Q: What does HSE06 give for rhombohedral Co4 Mo1 Ti3 (R-3m, rhombohedral) (remark: doubtful)?
A: The theoretical band gap is 0.0 eV.

Q: What does MS0 give for rhombohedral C1 Li1 Ti2 (R-3m, rhombohedral)?
A: The theoretical band gap is 0.0 eV.

Task: estimate the GAM result for BaVF6 (R-3) (remark: doubtful).
Answer: formation energy -3.3 eV/atom

Task: estimate the HSE06+BSE result for orthorhombic Al1 As1 O4 (C2221, orthorhombic) (-3% biaxial strain in the (001) plane, other dimensions held).
Answer: binding energy of the lowest direct exciton 1.685 eV and refractive index at 589 nm with excitons 1.646
Experimentally, unstrained Al1 As1 O4 (trigonal, P3121) has a refractive index of 1.596 (at 589.6 nm).